Calculated properties

1. diamond cubic silicon, substitutional rhenium dopant (ReSi), charge 0, spin 1/2, about D2d symmetry, nucleus: Si with 3 Si at 2.36 to 2.37 Å and 1 Re at 2.37 Å, 2.37 Å from the atom with the most spin, mean of 4 alike: DD-PBE0 on HSE06 geometries (remark: a mean over unlike nuclei or directions; the isotropic part lacks core polarization) A_iso(²⁹Si) 28.8 MHz, A_dip(²⁹Si) (A∥ = A_iso + 2A_dip) 0.76 MHz